First-principles data

| compound | symmetry | case | theory | remark | result |
|---|---|---|---|---|---|
| InSb5Te9 | P1 | neutral Te vacancy (site 3 of 9), 30-atom cell | rVV10 | - | density of states within about 0.4 eV of the Fermi level 0.310 states/eV per atom |
| Nb₃NiSe₆ | P6₃22 | substitutional Co impurity at the Ni site, 1 in every 4 substituted | BEEF-vdW | not the ground state | density of states within about 0.4 eV of the Fermi level 0.585 states/eV per atom; spin polarisation near the Fermi level 1.36 %; net spin moment of the cell 7.085 μB; largest spin moment on one atom 1.804 μB |
| LuFe2 | P63/mmc | neutral H interstitial, 36-atom cell | PBEsol | - | density of states within about 0.4 eV of the Fermi level 0.979 states/eV per atom; spin polarisation near the Fermi level -2.09 %; net spin moment of the cell 32.12 μB; largest spin moment on one atom 1.706 μB |
| MoIr₄Cu₃Al₄ | C2 | neutral vacancy on the Ir sublattice (next to 5 Al, 4 Cu, 2 Ir and 1 Mo), 36-site supercell | r²SCAN | - | density of states within about 0.4 eV of the Fermi level 0.474 states/eV per atom |
| rock-salt YTe | - | - | r²SCAN | - | density of states within about 0.4 eV of the Fermi level 0.540 states/eV per atom; shear modulus (Hill average) 24.54 GPa; Young's modulus (Hill average) 65.51 GPa; elastic constant C11 158.1 GPa; elastic constant C12 20.12 GPa; elastic constant C44 10.14 GPa |
| Ba2AuCuAs2 | P-6m2 | Pb substituting for Cu, 1 in 4 | LDA | - | density of states within about 0.4 eV of the Fermi level 0.284 states/eV per atom |
| Nb4GaTe6Se2 | Imm2 | neutral Te-on-Se antisite, 26-atom cell | HSE06 | doubtful: the average over energy may be far from the value at the Fermi level itself, and can even change the other way | density of states within about 0.4 eV of the Fermi level 0.278 states/eV per atom |
| Zr₄N | Pm3̄m | substitutional C impurity at the N site, 1 in every 8 substituted | r²SCAN | - | density of states within about 0.4 eV of the Fermi level 0.823 states/eV per atom |
| Hf₂IrAl₃ | P6₃/mmc | neutral Al antisite on the Ir site, 36-site supercell | LDA | - | density of states within about 0.4 eV of the Fermi level 0.755 states/eV per atom |
| Ta₄Mo₃Ir | Pmmm | substitutional Hf impurity at the Ta site (next to 4 Ir and 4 Mo), 6.25% Hf-doped | PBEsol | - | density of states within about 0.4 eV of the Fermi level 0.547 states/eV per atom |
| TaVPd₁₀ | C2/m | - | r²SCAN | - | density of states within about 0.4 eV of the Fermi level 0.723 states/eV per atom; spin polarisation near the Fermi level 22.44 %; largest spin moment on one atom 1.745 μB; energy of mixing from VPd5 and TaPd5 in the Cmmm structure -8.643 meV/atom |
| TaPd₅Al | P4/mmm | substitutional Zr impurity at the Ta site, 1 in every 4 substituted | r²SCAN | - | density of states within about 0.4 eV of the Fermi level 0.229 states/eV per atom |
| Hf7TiC8 | C2/m | Zr substituting for Hf (site 4 of 4), 1 in 14 | PBEsol | - | density of states within about 0.4 eV of the Fermi level 0.152 states/eV per atom |
| ZrAuCu | P6̄m2 | substitutional Cd impurity at the Cu site, 1 in every 12 substituted | HSE06 | - | density of states within about 0.4 eV of the Fermi level 0.497 states/eV per atom |
| Ta₃NbW₂Ru₂ | Pmm2 | neutral W antisite on the Ta site (site 1 of 3), 32-site supercell | r2SCAN+SOC | - | density of states within about 0.4 eV of the Fermi level 0.516 states/eV per atom |
| HfTa₂Nb₂ | R3̄m | - | optB88-vdW | - | density of states within about 0.4 eV of the Fermi level 1.378 states/eV per atom |